Simulation summary

compound, symmetry, system, functional, remark, direction-averaged hole mass mh (harmonic mean) [mₑ]
HgPF6Br, P1, "sheet, 2 layers", r2SCAN+D3(BJ), doubtful, 5.064
LuCa₂SbO₆, R3̄, -, r2SCAN, -, 1.665